Simulation summary

crystal	symmetry	theory	defect-free London length λ$_{L}$ [nm]	ξ$_{clean}$ (r²SCAN, incl. spin-orbit coupling correction, if any) [nm]	λ$_{ep}$⟨(ħω)²⟩ in r²SCAN, including any correction for spin–orbit coupling [meV²]	α²F-weighted log-average phonon energy from r2SCAN, including any correction for SOC [meV]
C$_{6}$NbZr$_{5}$	C2/m	r²SCAN	53	2001	884	37.6
ZrRhIn5	P4/mmm	r²SCAN	48	1887	74	11.4